{"compound": "freestanding (101)-oriented tetragonal ZrO2 (P42/nmc) thin film with a thickness of 6 cation layers", "system": "indexed on a 3.6 × 3.6 × 5.2 Å cell, 1×2 supercell, clean, 1 Si substituting for Zr per 91 Å² cell in the second cation layer", "method": "one-shot HSE06 on r2SCAN+rVV10 orbitals and geometries", "remark": "the same calculation in r2SCAN+rVV10 missed its lab check", "segregation energy from the film's middle (negative if favorable) [eV per Si]": -0.333}